DFT results

HSE predicts that a Si dangling bond (backed by two Si and one Ge) with added NH2 near the interface of SiO2 on Si0.5Ge0.5(001) strained to Si (Si<sub>0.5</sub>Ge<sub>0.5</sub> side of interface 2, d = 0.8 Å) (remark: one site in one model; shallow levels aren't counted; a lower structure may be missing; its depth differs with its charge) has a stable charge state across the Si<sub>0.5</sub>Ge<sub>0.5</sub> band gap of 0.00 e. TASK gives Ge on Si's site near the interface of pseudomorphic Si0.5Ge0.5 on Si(001) (3.4 Å into the Si from interface 1, at a site bonded to 4 Si) (remark: one site in one model; shallow levels aren't counted) a stable charge state across the Si<sub>0.5</sub>Ge<sub>0.5</sub> band gap of 0.00 e.